DFT results

At the DFT-r2SCAN level, PtLaSb (No. 194) shows a formation energy per atom of -1.3 eV/atom.

At the DFT-r2SCAN level, AlGaCo (No. 63) shows a ρ of 6.28 g/cm^3, an energy relative to competing phases of 46 meV/atom, a cohesive energy (E_coh) of 4.03 eV/atom and a DOS at the Fermi level of 0.19 per eV per atom.

According to r2SCAN+U, Mg4Ni2SiO8 (I4/mmm) has a shear modulus of 116 GPa and a modulus of elasticity in tension of 285 GPa.

At the DFT-PBEsol level, SnNi9 (No. 123) shows a cell volume per atom of 11 Å³ per atom.

According to DFT-r2SCAN, Ga8InRu3Ho3 (No. 221) has a bulk elastic modulus of 124 GPa.

According to DFT-r2SCAN, VPdSe4 (No. 164) has a cell volume per atom of 21 Å³ per atom.

According to r2SCAN+U, Ti3O4 (No. 47) has a maximum on-site magnetic moment of 0.85 μB, a μ_0M_s of 0.00 T and an energetic preference for ferromagnetism over the lowest-lying alternative ordering of -181 meV per magnetic atom.

According to DFT-r2SCAN, HfInZnN3 (No. 160) has a cell volume per atom of 12 Å³ per atom.